Computed values

W2Mo3N5 (P-6m2), Hf substituting for W, 12.5% Hf / PBEsol / density of states within about 0.4 eV of the Fermi level 0.503 states/eV per atom
Cs2AgBiF6 (Fm-3m), Pb substituting for Ag, 1 in 4 / PBE0 / calculated widest gap near the Fermi level 3.358 eV / largest spin moment on one atom 0.109 μB